Q: What does r2SCAN+SOC give for Ti4Nb4Se3S (I4mm) (remark: doubtful: it includes the strain energy of another functional's geometry)?
A: The energy of mixing from TiNbSe and TiNbS in the P4/nmm structure is 2.335 meV/atom.